Computed values

crystal	space group	case	theory	remark	result
polar orthorhombic (Pca21) Hf0.5Zr0.5O2 with Ca on 6.25% of the cation sites and Nb on 12.5% of the cation sites	-	stress-free, one quasi-random Hf13Zr13Nb4Ca2O64 cell, single domain, axis 1 the long one and 3 along the polarization as counted from fluorite	r2SCAN	not checked against measurements	piezoelectric stress coefficient e$_{33}$ -1.61 C m⁻²; piezoelectric stress coefficient e$_{31}$ -2.37 C m⁻²; piezoelectric stress coefficient e$_{32}$ -1.88 C m⁻²; piezoelectric stress coefficient e$_{15}$ -0.26 C m⁻²; piezoelectric stress coefficient e$_{24}$ 0.89 C m⁻²
bare TiN(100)	-	ordered monolayer of the phosphonic acid C4H11O3P (R-PO(OH)2 → RPO3* + H2, R = butyl), 3.2 molecules per nm², 2 per cell	optB88-vdW on rev-vdW-DF2 geometries	not checked against measurements	average reaction energy per adsorbate (uncoated surface and gas as reference, negative = favourable) -3.72 eV
N_O in amorphous In-Ga-Zn-O (In:Ga:Zn = 1:3:2)	-	O site originally coordinated by three Ga atoms at 1.87, 1.87 and 1.88 Å	HSE06 (relaxed in HSE06)	a learned potential made the glass; not checked against measurements, and a related check on crystals missed; one site in one model	effective correlation energy U 0.75 eV
H$_{3}$PO$_{4}$-promoted aqueous hydrolysis of the Si–H bond in a SiH(SiH$_{3}$)$_{2}$-H cluster representing silicon	-	3 extra explicit H2O, [etchant] = 1 M, direct route, no adduct	LC-ωPBE-D3(BJ)/SMD//B3LYP-D4	this method missed its lab check	Gibbs free energy barrier at 25 °C (largest rise from the reactants or any preceding minimum) 129.2 kJ mol⁻¹; lg(k/s⁻¹) per bond from Eyring theory at 25 °C and c(etchant) = 1 mol/L -9.8
S substituting for Al at the Σ5 (310)[001] symmetric tilt grain boundary in CsCl-type NiAl	-	one solute atom per 0.78 nm²	r2SCAN	not checked against measurements; a lower, rearranged form isn't counted; the host has moments that may be an artifact	Rice-Wang strengthening energy per solute atom (positive = strengthening, negative = embrittling), solute in its most stable site on either fracture surface -1.58 eV; Δ(2γ_int), solute at its most stable site on either fracture surface -0.33 J/m²; surface segregation energy from a substitutional site in bulk NiAl, solute at its most stable site on either fracture surface (negative if bound) -3.25 eV
SiF2I2 adsorbed on Si-terminated CoSi2(111)	-	-	optB88-vdW//rev-vdW-DF2	the same calculation in rev-vdW-DF2 missed its lab check on binding energies	harmonic Gibbs free energy of adsorption at 10 Pa and 200 °C 0.73 eV; harmonic Gibbs free energy of adsorption at 10 Pa and 300 °C 0.99 eV; harmonic Gibbs free energy of adsorption at 10 Pa and 400 °C 1.25 eV
YRe4Si2	P42/mnm	r2SCAN structure	HSE06 + Boltzmann transport with a constant mean free path	the same calculation in r2SCAN missed its lab check; so anisotropic that a polycrystal's value can lie far from the mean	normal Hall coefficient at 295 K (low field along a, negative for n-type conduction) 1.35 ×10⁻¹⁰ m³/C; ordinary Hall coefficient R$_{0}$ in the low-field limit (T = 295 K, H ∥ c, negative for electrons) 0.262 ×10⁻¹⁰ m³/C; direction-averaged ordinary low-field Hall coefficient R$_{H}$ at 295 K (negative for electrons) 0.985 ×10⁻¹⁰ m³/C
GaAs	F-43m, No. 216	ordered Cd-for-Ga substitution (1 per 8 Ga sites), neutral Ga$_{7}$CdAs$_{8}$ supercell, space group F-43m, uniaxial tension along [111], all other stress components relaxed	RPBE	not checked against measurements; earlier instabilities weren't tested	ideal tensile strength (first maximum of the true stress) 8.47 GPa; ε$_{eng}$ at peak tensile stress 14.1 %; relative change in theoretical tensile strength σ$_{th}$ vs. the pure host -11.5 %
otherwise clean GaN(10-10)	-	reaction C2H5* + H* → C2H6(g) (recombinative desorption) at two bonded surface atoms (Ga-C2H5 and N-H), 1.32 nm² cell	r2SCAN+rVV10	-	q$_{B}$(reacting Ga, TS) 1.64 e; q$_{B}$(reacting N, TS) -1.62 e; q$_{B}$(reacting H, TS) 0.33 e; q$_{B}$(reacting C, TS) -0.41 e
amorphous CaMgSi2O6	-	reaction Mg-O + H2O → Mg-OH + H-O of one molecule with one Mg-O bond, at one 2.02 Å bond picked for a low transition state and for a low product, with the attacked Mg bonded to 5 O, and the leaving O to 1 Si, 1 Mg and 1 Ca at angles of 88° and 118° to the bond	rev-vdW-DF2 on r2SCAN+rVV10 geometries	barely checked against measurements; a learned potential made the glass; other bonds change too; probably about 0.2 eV too low, to judge by coupled cluster on molecules; the search is unsure in glasses with a metal; the attacked bond doesn't fully break; includes a lasting rearrangement of the glass	TS energy (relative to the isolated molecule and bare glass) -0.90 eV
homogeneous gas-phase protolytic reaction between TiI4 and HCl producing TiClI3 and HI	-	-	r2SCAN-D4//ωB97X-D3(BJ)	the same calculation in ωB97M-V missed its lab check on transition metals' reaction enthalpies	enthalpy change of the reaction at 298 K -11.4 kJ mol⁻¹
the gas-phase dissociative ionization e⁻ + IrCp(CO)(NH3) → Ir(CO)(NH3)⁺ + Cp + 2 e⁻	-	-	B2GP-PLYP-D3(BJ)//ωB97X-D3(BJ)	not checked against measurements	E$_{th}$ (thermochemical, 0 K) 10.83 eV
B3-type GaN with Gd at 50% cation-site occupancy	-	zero external stress, random alloy modelled by one Ga$_{24}$Gd$_{24}$N$_{48}$ SQS	HSE06 on r2SCAN+rVV10 geometries	not checked against measurements	total energy relative to the wurtzite structure 131.1 meV per formula unit
Li + Re system (two neutral atoms in free space)	-	energetically most favorable electronic state identified	scalar-relativistic r2SCAN	-	energy difference ΔE between the second-lowest and lowest electronic configurations found at a separation of 0.125 Å 0.14 eV; energy difference ΔE between the second-lowest and lowest electronic configurations found at a separation of 0.15 Å 0.94 eV; energy difference ΔE between the second-lowest and lowest electronic configurations found at a separation of 0.2 Å 0.60 eV; energy difference ΔE between the second-lowest and lowest electronic configurations found at a separation of 0.25 Å 0.27 eV; energy difference ΔE between the second-lowest and lowest electronic configurations found at a separation of 0.3 Å 0.18 eV; energy difference ΔE between the second-lowest and lowest electronic configurations found at a separation of 0.35 Å 0.73 eV
reaction Ru(CH2CHCHCH2)(PhEt)* → Ru(cyclo[C(CHCH3)CHCHCHCHCH])(CH2CHCHCH2)* + H* on Ru(0001) precovered with 10.1 H per nm²	-	1.59 nm² cell, PhEt: ethylbenzene	RPBE//rev-vdW-DF2	the search may have missed a lower arrangement of the layer	E$_{TS}$ − E$_{IS}$, with the adsorbed reactant as initial state 0.73 eV; TS energy vs. gas-phase reactant 0.75 eV; ΔΔE_TS (covered − clean, each vs. gas phase) 0.60 eV
bare RuAl(110) surface	-	surface Ru atom (bonded to H, 6 Al and 4 Ru; 0.1 Å above the adsorbate-free surface's top heavy atom; one of 2 alike) beside reacted SiH3(NiPr2) (split into C6H15NSi (on Al and Ru) and 2 × H (on Ru)), surface coverage 1.00 nm⁻²	r2SCAN on r2SCAN+rVV10 geometries	other products may be lower	ground-state q$_{Bader}$(Ru) -1.74 e; q$_{Bader}$(Ru) with the core hole (hole charge included) -1.56 e
Σ19(331)[1-10] symmetric tilt GB in bcc Ta	-	-	PBEsol	the same calculation in r2SCAN missed its lab check; may depend on the cell's size	γ$_{GB}$ 1.384 J/m²
freestanding (001)-oriented brookite (Pbca) TiO$_{2}$ film 6 cation layers thick	-	2 O replaced with 2 NH per face per 50 Å² surface unit cell, indices based on a 9.2 × 5.4 × 5.1 Å unit cell	r2SCAN+rVV10	not checked against measurements	surface formation energy (mean of both faces, relative to the crystal and free NH3 and H2O at 0 K) 1.99 J/m²; E$_{sub}$ per O replaced by NH (referenced to the clean slab, NH$_{3}$ consumed, H$_{2}$O formed, negative if favored) 0.913 eV
ZnInGaO$_{4}$	R3m, No. 160	point defect Fe$_{Ga}$, modeled as ordered, 1 x 10^20 defects per cm^3 of charge +1 and 4 unpaired spins, ignoring phonon scattering by free carriers, within the RTA at 300 K	HSE06 (partly with r2SCAN force constants) + T-matrix and Boltzmann transport	the same calculation in r2SCAN missed its lab check on dopants that give free carriers; the defect's scattering is probably a little low; leaves out scattering by the defect's spin or reorientation; the change in the bonds probably reaches beyond the atoms calculated; the real, disordered material conducts heat much less well	frequency at which the cumulative κ$_{L}$ reaches 50% of its total 1.8 THz; phonon MFP at 50% thermal conductivity accumulation 180 nm
Si$_{3}$Ge (P-4m2) containing 1.5×10²¹ Sn atoms/cm³ in place of 12.5% of the Ge atoms	-	ordered alloy supercell, periodic charge-neutral doping, pristine r2SCAN lattice constants, SOC not included	LAK on r2SCAN geometries	not checked against measurements	root-mean-square matrix element for electron scattering by dopants, multiplied by the cell volume, at wavevector transfer 1.14 Å⁻¹ and 0.20 eV from the band edge 6 eV Å³
SiO$_{2}$ (amorphous, 4.1 surface OH per nm²)	-	W atom (in a molecule with no bond to the surface; bonded to 6 C) of intact adsorbed W(CO)6, surface coverage 0.69 nm⁻²	HSE06 ΔSCF on r2SCAN+rVV10 geometries	its lab check passed, but had no case like this; one small patch, and a learned potential made the glass; the surface is metastable, as it has a lower form; its calibration, in a metal, may not carry over; less sure for a transition metal in a compound	W 4f7/2 BE (vs. E$_{vac}$ of the adsorbate-free surface, one-point calibration to experiment) 37.57 eV
SiGe cluster model Ge(SiH$_{3}$)(OH)$_{2}$-H undergoing Ge-H oxidation by H$_{2}$O$_{2}$ in water	-	3 additional explicit water molecules, 1 M etchant, single-step oxidation	ωB97M-V/SMD//B3LYP-D4	this method missed its lab check; B3LYP-D4 and ωB97M-V disagree, so the saddle may be misplaced; probably too high, as this functional overestimates saddles with a long O-O bond; ωB97M-V's barriers for Ge and SiGe are far above those from measured etch rates	Gibbs free energy barrier at 25 °C (largest rise from the reactants or any preceding minimum) 162.2 kJ mol⁻¹; lg(k/s⁻¹) per bond from Eyring theory at 25 °C and c(etchant) = 1 mol/L -15.6; log10 k$_{Eyring}$ (second order, per bond, k in L mol⁻¹ s⁻¹, dilute limit, 25 °C) -15.6
Σ43 (556)[1-10] symmetric tilt grain boundary in bcc W	-	-	RPBE	the same calculation in r2SCAN missed its lab check	γ$_{GB}$ 2.372 J/m²
excess chlorine atom in a-Ta$_{4}$N$_{5}$	-	in one cell, at the most stable site, with nearby atoms Ta 2.40, Ta 2.50, N 2.52, Ta 2.52, N 2.69, N 2.72, Ta 2.82, Ta 2.95 Å away	r2SCAN	a most stable site has a host atom moved to another place, and a lower one may have been missed; a learned potential made the glass	ν$_{min}$ of the three Cl modes (host fixed) 263 1/cm; second-highest of the three vibrational frequencies of Cl in the frozen host 283 1/cm; highest of the three Cl vibrational frequencies with host atoms fixed 347 1/cm